Computed values

Crystal; Space group; Case; Method; Remark; Fermi-contact hyperfine coupling a for silicon-29 [MHz]; Anisotropic ²⁹Si hyperfine constant b (A∥ = a + 2b) [MHz]
4H-silicon carbide; P6_3mc; Cl–O defect pair (Cl_C–O_i), 4H polytype, charge 0, spin 1/2, on the quasi-cubic site of C, about Cs symmetry, nucleus: Si with 4 C at 1.90 to 1.91 Å, 3.38 Å from the atom with the most spin; HSE06; the isotropic part lacks core polarization; -53.5; -2.35
diamond cubic silicon; -; Nb interstitial (Nb_i), charge +1, spin 1, about C3v symmetry, nucleus: Si with 4 Si at 2.33 to 2.36 Å, 4.82 Å from the atom with the most spin, mean of 3 alike; r2SCAN on HSE06 geometries; "sensitive to the k-mesh; the isotropic part lacks core polarization"; -15.8; -1.93
β-silicon nitride; -; Ta interstitial (Ta_i), charge +2, spin 3/2, about S6 symmetry, nucleus: Si with 4 N at 1.73 to 1.74 Å, 5.76 Å from the atom with the most spin, mean of 6 alike; PBEsol on HSE06 geometries; the isotropic part lacks core polarization; -0.49; -0.11
low quartz (silica); -; O self-interstitial (O_i), charge +1, spin 1/2, about C1 symmetry, nucleus: Si with 4 O at 1.58 to 1.77 Å, 2.65 Å from the atom with the most spin; DD-PBE0 on HSE06 geometries; the isotropic part lacks core polarization; 13.1; -0.64
disilicon dinitride oxide (Si2N2O); Cmc2_1; N vacancy defect (v_N), charge +2, spin 1/2, about C1 symmetry, nucleus: Si with 1 O at 1.62 Å and 3 N at 1.71 to 1.75 Å, 2.91 Å from the atom with the most spin; HSE06; "this charge is never the stable one; the isotropic part lacks core polarization"; -12.9; -1.30